Task: estimate the r2SCAN+D3(BJ) result for ordered BiSI$_{0.5}$Cl$_{0.5}$ in Pmn2$_1$.
Answer: m$_e$* 0.44 m0

Q: What does PBE give for ordered Ge$_{0.75}$Si$_{0.25}$O$_2$ in Cmmm ((001) plane strained biaxially by +1%)?
A: The m$_e$* is 0.25 m0.

Q: What does PBEsol+D3 give for γ-Ge$_3$N$_4$ in Fd-3m?
A: The m$_e$* is 0.39 m0.

Q: What does GFN1-xTB (tight binding) give for N4 Pb1 Si2 in P2$_1$/m?
A: The m$_e$* is 0.62 m0.

Q: What does LDA give for ordered Mg$_{0.4}$Cd$_{0.6}$S$_{0.2}$Te$_{0.8}$ in Cm (-2.4% [010] uniaxial strain, lateral dimensions fixed)?
A: The m$_e$* is 0.11 m0.

Q: What does r2SCAN+D3(BJ) give for SiO2 in P6222 (-0.75% uniaxial strain along [1-100])?
A: The m$_e$* is 0.53 m0.
Measurements on SiO2 (amorphous) find an electron mass of 0.5 m_e (film, tunnelling effective mass, thermally grown thin oxide, Fowler-Nordheim tunnelling).

Task: estimate the PBEsol result for ordered Cd$_{0.5}$Hg$_{0.5}$S in Pmn2$_1$ (remark: doubtful: the gap is so narrow that the bands may be inverted).
Answer: m$_e$* 0.04 m0

Task: estimate the LAK result for Ge1 Hf1 O8 Si2 in I-4m2 ((001) plane strained biaxially by -1%).
Answer: m$_e$* 0.42 m0

Task: estimate the PBEsol result for ordered ZnS$_{0.5}$Se$_{0.5}$ in P3m1 ((11-20) plane strained biaxially by +3%).
Answer: m$_e$* 0.12 m0

Q: What does PBEsol give for Br4 Na2 Zn1 in Pnma ((001) plane strained biaxially by +0.8%)?
A: The m$_e$* is 0.35 m0.

Task: estimate the PBEsol result for a two-dimensional crystal of Ag1 Bi1 Cl4.
Answer: m$_e$* 0.53 m0

Task: estimate the AM05 result for Cl1 La1 Te1 in P4/nmm (-1.2% axial strain in the [110] direction).
Answer: m$_e$* 0.40 m0

Q: What does LDA give for sphalerite-type CdTe?
A: The m$_e$* is 0.05 m0.
As measured, CdTe (F-43m) has an electron mass of 0.095 m_e.

Q: What does LDA give for Ge1 N4 Si2 in Pm?
A: The m$_e$* is 0.42 m0.

Task: estimate the r²SCAN result for CsTlCl3 in Fm-3m (+2% uniaxial strain along [110]).
Answer: m$_e$* 0.30 m0

Task: estimate the PBEsol result for ordered Ge$_{0.75}$Si$_{0.25}$ in R-3m (remark: doubtful: the gap is so narrow that the bands may be inverted).
Answer: m$_e$* 0.03 m0

Q: What does SCAN give for ordered Cd$_{0.25}$Mg$_{0.25}$Zn$_{0.5}$Se in P-42m?
A: The m$_e$* is 0.13 m0.

Q: What does GLLB-SC give for rhombohedral BaTiO$_3$ in R3m?
A: The m$_e$* is 1.20 m0.
As measured, BaTiO3 (P4mm) has an electron mass of 6.5 m_e (n-type).

Q: What does LDA give for ordered Sn$_{0.375}$Ge$_{0.625}$Se$_{0.875}$Te$_{0.125}$ in Pm (applied [100]–[010] shear of +1.8%) (remark: doubtful: the k-points may have missed a band edge, or a crossing of bands)?
A: The m$_e$* is 0.19 m0.

Task: estimate the PBEsol result for Li2 Mo1 O6 Zr1 in R3 (remark: doubtful).
Answer: m$_e$* 1.47 m0

Q: What does PBEsol give for NaLiH2 in P4/mmm (+1% biaxial strain in the (001) plane)?
A: The m$_e$* is 0.45 m0.

Task: estimate the PBEsol result for LaY5Al2O12 in Cm.
Answer: m$_e$* 0.50 m0

Q: What does GFN1-xTB (tight binding) give for Al1 B7 N8 in Fmm2 (P = 1 GPa) (remark: doubtful)?
A: The m$_e$* is 1.27 m0.

Task: estimate the AM05 result for ordered TiPtSi$_{0.5}$Ge$_{0.5}$ in P-4m2 (remark: doubtful).
Answer: m$_e$* 0.54 m0